DFT results

[harmonic transition-state theory on rev-vdW-DF2] the reaction hfac* + NH3* → Hhfac* + NH2* on Ir(111), Hhfac: hexafluoroacetylacetone (enol), hfac: hexafluoroacetylacetonate (remark: this method missed its lab check on barriers; a lower minimum lies just before the saddle): log10 of the forward rate constant in s⁻¹ (200 °C, per site at unit coverages) = 4.5, log10 of the forward rate constant in s⁻¹ (300 °C, per site at unit coverages) = 5.8, log10 of the forward rate constant in s⁻¹ (400 °C, per site at unit coverages) = 6.7
[r²SCAN-D4//ωB97X-D3(BJ)] the gas-phase ion-pair formation e⁻ + RuO2I → RuO2⁺ + I⁻ + e⁻ (remark: not checked against measurements): thermochemical threshold energy at 0 K = 9.39 eV
[r²SCAN + SOC] scandium osmium boride (ScOs3B4) in Cmcm, geometry optimized at the r²SCAN level, axis convention a < c < b: ballistic conductance per area (across the (001) plane) = 0.351 ×10¹⁵ S/m², ballistic conductance per area (across the (100) plane) = 0.321 ×10¹⁵ S/m², ballistic conductance per area (across the (010) plane) = 0.0677 ×10¹⁵ S/m², ballistic conductance per area (across the (110) plane) = 0.312 ×10¹⁵ S/m², ballistic conductance per area (across the (101) plane) = 0.327 ×10¹⁵ S/m², ballistic conductance per area (across the (011) plane) = 0.276 ×10¹⁵ S/m²
[RPBE ΔSCF on r²SCAN+rVV10 geometries] pristine C54 TiSi2(001), C atom (bonded to H, 2 C and Ru, and to Ti of the surface; C-C 1.49 Å, C-Ru 2.23 Å, C-surface Ti 2.39 Å) of intact adsorbed RuCp2, adsorbed at an areal density of 0.64/nm² (remark: its lab check passed, but had no case like this; the thin slab distorts; the surface is metastable, as it has a lower form; partly dissociated, with a bond stretched by over 18%): core-level C 1s binding energy (from the Fermi level, calibrated to one measured line) = 284.44 eV
[DFT-r2SCAN] layered hexagonal AlN doped with 33.3 cat% Lu, held flat, wz (0001) in-plane lattice, ε∥ = +2%, 1 SQS, Al32Lu16N48 (remark: not checked against measurements): lattice constant a = 3.382 Å, lattice constant c = 4.602 Å
[optB86b-vdW on r²SCAN geometries] intermetallic TiAl3 in I4/mmm, Pt-for-Al substitution, lowest of the nonequivalent sites, elemental-reference or zero-vacancy-energy bounds for the rich limits, equilibrium with other compounds disregarded (remark: not checked against measurements): solution energy (Ti-rich, Pt from bulk Pt) = -1.32 eV, solution energy (Al-rich, Pt from bulk Pt) = -0.79 eV
[rev-vdW-DF2] SiCl2CH3* → SiClCH3* + Cl* on Cu(111): Si-Cl distance in the transition state (breaking bond) = 2.84 Å, magnitude of the transition state's imaginary frequency (rigid slab) = 49 cm-1, net Bader charge on the adsorbate in the transition state = -0.25 e, zero-point correction to the forward barrier = -0.03 eV
[RPBE] aluminum nitride (AlN) in P63mc, periodically ordered alloy containing 1 As_N per 8 N lattice sites, B4 parent lattice, cell formula Al8N7As, cell symmetry P3m1, total charge 0, shear plane (10-10), shear direction [-12-10], all other stresses zero (remark: not checked against measurements; earlier instabilities weren't tested): ideal shear strength (first peak of the true stress) = 11.6 GPa, engineering shear strain at the peak stress = 24.5 %, change in the ideal shear strength from the pure host's = -35.7 %